Computed values

Crystal	System	Functional	Remark	E_t − E_v (0/-1), 4H-SiC [eV]	ε(0/-1) relative to the conduction band minimum of 4H-SiC, measured downward [eV]	Defect level (0/-1) above E_V of a-SiO₂ [eV]	(0/-1) charge transition level below the CBM of amorphous SiO₂ [eV]
near-interfacial interstitial C in a stack of nitrided SiO₂ on the polar faces of 4H-SiC	0.6 Å into the amorphous SiO2 from interface 2, the C face, (000-1), of 4H-SiC against nitrided SiO2, bonded to 1 C + 3 Si at charge +2, bonded to 1 C + 2 Si at charge -4	HSE06	one site in one model; one charge is only metastable; includes a wider rearrangement of the stack; the defect moves or rebonds away from this site; this method missed its lab check	3.18	-0.05	5.46	2.01